Relaxed structures from a DFT study of Ti substituting for Al at the coincidence interface of RuAl(110) with Ti-terminated TiN(111)

They can include metastable forms and reference structures, such as a clean host or a free molecule. Learned potentials proposed many of the starting structures, and made any amorphous part.

A slab (Al77N63Ru78Ti85, net moment 15.3 μB), relaxed in r2SCAN with the first 68 atoms held:
303
Lattice="-2.9827 8.4365 0 -17.8964 -4.2182 0 0 0 33.09" pbc="T T F"
N -14.542 -3.151 12.512
N -12.57 -0.913 12.497
N -15.535 -0.338 12.491
N -18.515 0.248 12.505
N -10.617 1.309 12.548
N -13.598 1.882 12.526
N -16.556 2.457 12.535
N -11.647 4.104 12.512
N -14.607 4.693 12.485
N -3.623 5.074 12.537
N -17.485 -2.55 12.551
N -9.612 -1.518 12.564
N -4.587 0.071 12.612
N -7.617 0.705 12.587
N -2.596 2.283 12.603
N -5.631 2.909 12.602
N -19.497 3.048 12.554
N -8.658 3.514 12.564
N -6.622 5.694 12.595
N -9.627 6.313 12.62
N -4.571 7.875 12.579
Ti -11.995 2.434 13.645
Ti -12.896 -2.577 13.671
Ti -15.791 -1.997 13.681
Ti -18.78 -1.41 13.663
Ti -7.98 -0.923 13.706
Ti -10.929 -0.317 13.71
Ti -13.887 0.222 13.735
Ti -16.855 0.752 13.744
Ti -19.837 1.321 13.712
Ti -8.972 1.828 13.741
Ti -14.958 3.036 13.662
Ti -3.946 3.429 13.73
Ti -17.883 3.623 13.701
Ti -20.792 4.231 13.72
Ti -12.997 5.222 13.688
Ti -4.922 6.165 13.694
Ti -7.95 6.827 13.738
Ti -2.849 0.608 13.771
Ti -5.904 1.201 13.764
Ti -7.011 4.033 13.758
Ti -10.038 4.619 13.76
Ru -15.47 -3.628 15.797
Ru -12.335 0.42 15.821
Ru -9.36 0.365 15.821
Ru -15.378 0.53 15.838
Ru -18.414 0.641 15.845
Ru -15.34 4.634 15.788
Ru -6.486 0.363 15.936
Ru -0.652 0.641 15.897
Ru -12.19 4.625 15.875
Ru -6.302 4.822 15.922
Ru -3.452 4.836 15.864
Al -13.932 -1.593 16.047
Ru -3.638 0.549 16
Ru -9.165 4.659 15.965
Al -10.859 -1.746 16.077
Al -17.003 -1.483 16.068
Al -13.752 2.548 16.07
Al -10.732 2.527 16.069
Al -7.798 2.546 16.138
Al -16.845 2.63 16.089
Al -2.088 2.718 16.123
Al -19.919 2.755 16.115
Al -7.808 -1.767 16.24
Al -4.996 2.647 16.172
Al -4.99 6.977 16.248
Al -7.888 6.814 16.363
Ti -17.89 -4.203 6.531
Ti -12.9 -2.586 6.501
Ti -15.892 -1.992 6.508
Ti -18.882 -1.392 6.531
Ti -7.923 -0.965 6.541
Ti -10.908 -0.364 6.516
Ti -13.898 0.226 6.502
Ti -16.889 0.819 6.509
Ti -19.877 1.419 6.529
Ti -8.919 1.845 6.539
Ti -11.901 2.445 6.517
Ti -14.89 3.04 6.505
Ti -17.882 3.633 6.512
Ti -9.914 4.658 6.541
Ti -12.895 5.257 6.517
Ti -4.961 6.247 6.55
Ti -2.974 0.623 6.551
Ti -5.944 1.236 6.555
Ti -3.969 3.437 6.552
Ti -6.941 4.049 6.556
Ti -7.932 6.863 6.556
N -16.224 -3.674 7.629
N -11.242 -2.048 7.624
N -14.23 -1.455 7.617
N -17.218 -0.861 7.631
N -9.254 0.165 7.649
N -12.239 0.762 7.623
N -15.227 1.354 7.616
N -18.214 1.952 7.63
N -10.25 2.979 7.648
N -13.235 3.575 7.622
N -16.222 4.166 7.616
N -11.243 5.792 7.648
N -6.275 -0.438 7.675
N -1.311 1.149 7.657
N -4.291 1.76 7.677
N -7.271 2.373 7.673
N -2.307 3.96 7.654
N -5.289 4.572 7.675
N -8.266 5.185 7.673
N -3.3 6.775 7.656
N -6.281 7.387 7.677
Ti -14.565 -3.139 8.823
Ti -17.542 -2.546 8.846
Ti -9.59 -1.515 8.846
Ti -12.573 -0.921 8.824
Ti -15.559 -0.326 8.828
Ti -18.543 0.272 8.846
Ti -10.586 1.294 8.848
Ti -13.571 1.888 8.825
Ti -16.552 2.481 8.829
Ti -19.532 3.083 8.848
Ti -14.569 4.705 8.827
Ti -4.623 0.086 8.899
Ti -7.605 0.695 8.877
Ti -2.628 2.278 8.875
Ti -5.613 2.891 8.89
Ti -8.599 3.507 8.881
Ti -11.586 4.111 8.851
Ti -3.628 5.094 8.871
Ti -6.613 5.707 8.886
Ti -9.594 6.317 8.874
Ti -4.621 7.908 8.875
N -12.906 -2.599 10.072
N -15.878 -2.01 10.081
N -18.864 -1.41 10.103
N -7.937 -0.978 10.125
N -10.921 -0.377 10.089
N -13.901 0.212 10.072
N -2.961 0.61 10.137
N -16.877 0.803 10.079
N -5.95 1.226 10.148
N -19.859 1.403 10.101
N -8.936 1.835 10.119
N -11.922 2.431 10.083
N -14.905 3.019 10.069
N -3.962 3.416 10.127
N -17.876 3.614 10.081
N -6.954 4.036 10.138
N -20.851 4.217 10.106
N -9.934 4.65 10.119
N -12.913 5.249 10.086
N -4.95 6.236 10.129
N -7.938 6.85 10.146
Ti -16.206 -3.687 11.35
Ti -11.242 -2.051 11.326
Ti -14.215 -1.461 11.313
Ti -17.205 -0.879 11.325
Ti -12.26 0.762 11.334
Ti -15.223 1.345 11.343
Ti -10.279 2.971 11.347
Ti -13.266 3.564 11.31
Ti -16.227 4.158 11.315
Ti -6.28 -0.448 11.389
Ti -9.279 0.17 11.362
Ti -1.287 1.131 11.378
Ti -4.27 1.754 11.418
Ti -18.197 1.917 11.35
Ti -7.277 2.361 11.392
Ti -2.309 3.938 11.36
Ti -5.303 4.562 11.386
Ti -8.296 5.195 11.407
Ti -11.267 5.785 11.374
Ti -3.272 6.752 11.365
Ti -6.266 7.378 11.399
Al -16.868 4.732 18.046
Al -16.9 -3.651 18.086
Ru -15.395 -1.578 18.088
Ru -12.378 -1.64 18.081
Ru -18.389 -1.536 18.134
Al -10.866 0.449 18.072
Al -16.878 0.545 18.073
Al -13.862 0.484 18.058
Ru -15.348 2.603 18.097
Ru -12.339 2.561 18.106
Ru -9.369 2.566 18.144
Ru -18.372 2.663 18.112
Al -13.844 4.673 18.062
Al -1.973 4.784 18.099
Ru -9.386 -1.673 18.152
Al -7.918 0.464 18.156
Al -4.971 0.512 18.222
Al -1.991 0.568 18.169
Ru -6.416 2.604 18.186
Ru -3.46 2.654 18.174
Al -10.841 4.656 18.151
Al -7.856 4.698 18.209
Al -4.913 4.752 18.168
Ru -3.454 6.902 18.183
Ru -9.396 6.783 18.277
Ru -6.41 6.862 18.279
Al -16.864 -1.581 20.23
Al -13.88 -1.606 20.205
Al -10.899 -1.627 20.235
Ru -18.355 0.532 20.219
Ru -15.366 0.51 20.2
Ru -12.381 0.485 20.2
Ru -9.41 0.478 20.243
Ru -0.455 0.541 20.245
Al -16.857 2.625 20.216
Al -13.866 2.599 20.218
Al -10.883 2.59 20.25
Ru -18.353 4.743 20.2
Ru -15.367 4.714 20.191
Ru -12.385 4.691 20.227
Al -7.931 -1.628 20.318
Ru -6.434 0.494 20.291
Ru -3.439 0.526 20.29
Al -19.839 2.642 20.263
Al -7.912 2.597 20.291
Al -4.929 2.622 20.297
Al -1.951 2.64 20.271
Ru -9.393 4.698 20.279
Ru -6.404 4.725 20.29
Ru -3.43 4.748 20.258
Al -4.91 6.853 20.334
Al -7.907 6.829 20.359
Al -16.852 -3.7 22.338
Ru -15.365 -1.598 22.338
Ru -12.394 -1.612 22.337
Al -16.856 0.512 22.323
Al -13.873 0.503 22.319
Al -10.91 0.494 22.334
Ru -15.367 2.612 22.335
Ru -12.387 2.605 22.348
Al -16.859 4.724 22.312
Al -13.882 4.714 22.325
Ru -18.346 -1.591 22.364
Ru -9.42 -1.613 22.381
Al -7.926 0.495 22.377
Al -4.923 0.506 22.384
Al -1.939 0.516 22.377
Ru -18.343 2.623 22.353
Ru -9.409 2.601 22.386
Ru -6.42 2.608 22.405
Ru -3.431 2.623 22.39
Al -10.901 4.713 22.357
Al -7.91 4.719 22.386
Al -4.917 4.729 22.384
Al -1.937 4.735 22.353
Ru -9.408 6.829 22.42
Ru -6.412 6.837 22.422
Ru -3.422 6.846 22.396
Al -13.874 -1.603 24.447
Ru -18.343 0.508 24.444
Ru -15.365 0.505 24.426
Ru -12.387 0.5 24.444
Al -16.855 2.613 24.448
Al -13.878 2.608 24.446
Ru -18.342 4.729 24.433
Ru -15.373 4.717 24.426
Ru -12.394 4.719 24.448
Al -16.851 -1.6 24.455
Al -10.918 -1.61 24.453
Al -7.926 -1.615 24.489
Ru -9.412 0.5 24.484
Ru -6.429 0.505 24.503
Ru -3.438 0.512 24.488
Ru -0.443 0.515 24.459
Al -19.826 2.622 24.477
Al -10.913 2.611 24.466
Al -7.918 2.619 24.489
Al -4.914 2.617 24.487
Al -1.939 2.618 24.481
Ru -9.41 4.717 24.476
Ru -6.417 4.718 24.484
Ru -3.425 4.731 24.469
Al -7.903 6.83 24.509
Al -4.92 6.839 24.507
Al -16.84 -3.712 26.534
Ru -15.361 -1.605 26.548
Al -16.85 0.501 26.524
Al -13.882 0.501 26.529
Ti -7.924 0.506 26.53
Ru -15.372 2.606 26.546
Al -16.853 4.725 26.523
Al -13.904 4.703 26.526
Al -1.929 4.723 26.546
Ru -18.336 -1.602 26.563
Ru -12.384 -1.607 26.555
Ru -9.448 -1.609 26.568
Al -10.921 0.514 26.574
Al -4.92 0.494 26.598
Al -1.931 0.506 26.561
Ru -18.333 2.615 26.557
Ru -12.397 2.614 26.56
Ru -9.425 2.621 26.575
Ru -6.396 2.619 26.584
Ru -3.438 2.615 26.584
Al -10.925 4.733 26.553
Al -7.904 4.717 26.566
Al -4.901 4.748 26.559
Ru -9.407 6.823 26.587
Ru -6.417 6.831 26.6
Ru -3.412 6.843 26.582
